At the DFT-r2SCAN level, triclinic neodymium borate shows an E_form of -3.29 eV per atom.

At the DFT-r2SCAN level, YbZnPb (P63mc) shows an E_form of -0.48 eV per atom.

At the r2SCAN+rVV10 level, CsYbSe2 (P63/mmc) shows an E_form of -1.81 eV per atom.

According to DFT-r2SCAN, Sc2TiO5 (Cmc21) has an E_form of -3.66 eV per atom.

At the r2SCAN+U level, Ba2NiRuO6 (R-3m, No. 166) shows an E_form of -2.06 eV per atom.

According to r2SCAN+rVV10, tetraindium triselenide (Pnnm, No. 58) has an E_form of -0.55 eV per atom.

According to DFT-r2SCAN, ZnBe3O4 (I-42m, No. 121) has an E_form of -2.56 eV per atom.

According to r2SCAN+U, ZnV3O8 (Cm, No. 8) has an E_form of -2.21 eV per atom.

According to DFT-r2SCAN, parkerite-type Rh3Bi2S2 has an E_form of -0.42 eV per atom.

At the r2SCAN+rVV10 level, CrV3S8 (P-6m2, No. 187) shows an E_form of -0.94 eV per atom.

According to DFT-r2SCAN, V2Fe3Ge2 (R3m, No. 160) has an E_form of -0.14 eV per atom.

According to r2SCAN+rVV10, BaAgAuGeS4 (C2, No. 5) has an E_form of -0.89 eV per atom.

At the r2SCAN+rVV10 level, CsFe2S3 (Cmcm, No. 63) shows an E_form of -0.95 eV per atom.

At the r2SCAN+U level, FeTiSbO6 (P42nm) shows an E_form of -2.22 eV per atom.

According to DFT-r2SCAN, MgBe2N2 (P-3m1, No. 164) has an E_form of -1.21 eV per atom.

According to r2SCAN+rVV10, tolbachite (cupric chloride) has an E_form of -0.80 eV per atom. In experiments on it, the formation enthalpy is -218 kJ/mol (298 K).

At the r2SCAN+U level, Y2AlVO6 (P21/c, No. 14) shows an E_form of -3.50 eV per atom.

According to DFT-r2SCAN, Cu6SnO8 (Fm-3m, No. 225) has an E_form of -0.94 eV per atom.

According to DFT-r2SCAN, PtZn3 (I4/mmm, No. 139) has an E_form of -0.44 eV per atom.

At the DFT-r2SCAN level, CaFe2O4-type BaEr2O4 shows an E_form of -3.65 eV per atom.

At the DFT-r2SCAN level, ErNiBC (P4/nmm, No. 129) shows an E_form of -0.65 eV per atom.

According to DFT-r2SCAN, Tb(OH)2Cl (P21/m, No. 11) has an E_form of -2.32 eV per atom.

According to DFT-r2SCAN, barytocalcite barium calcium carbonate has an E_form of -2.44 eV per atom.

According to DFT-r2SCAN, LaRhAl4Si2 (P4/mmm) has an E_form of -0.68 eV per atom.

According to DFT-r2SCAN, lead zirconate titanate 50/50 (P4mm, No. 99) has an E_form of -2.62 eV per atom.

According to DFT-r2SCAN, CdZn2O3 (Cc, No. 9) has an E_form of -1.46 eV per atom.

According to DFT-r2SCAN, Ag7In (Fm-3m) has an E_form of -0.03 eV per atom.

According to r2SCAN+rVV10, Ba5TeS4 (C2/m) has an E_form of -2.35 eV per atom.

According to r2SCAN+U, Sr2NiUO6 (P21/c) has an E_form of -2.94 eV per atom.

At the DFT-r2SCAN level, NdPdP (P63/mmc, No. 194) shows an E_form of -1.39 eV per atom.

According to r2SCAN+rVV10, α-Hg3S2Cl2 (I213, No. 199) has an E_form of -0.56 eV per atom.

At the DFT-r2SCAN level, Ba2SrBN3 (P4/mmm, No. 123) shows an E_form of -1.03 eV per atom.